Simulation summary

When an O atom (bonded to 1 In and 2 Zn; 3.09 Å from the defect) at an O vacancy holding one H (charge -1; as H on metal; the missing O was bonded to 2 Ga and 1 Zn; nearest metals Ga at 1.8 Å, Zn at 2.0 Å, Ga at 2.8 Å, Zn at 3.1 Å and Zn at 3.6 Å) in amorphous InGaZnO4 of low density (5.24 g/cm³) is calculated with r²SCAN (remark: such values missed their lab check; a learned potential made the glass; it may ionize in a larger cell; metals trap two of the electrons, and in HSE06 such forms are almost never as stable as charge +1), the ¹⁷O QCC (C_Q) is 3.95 MHz and the ηQ is 0.86.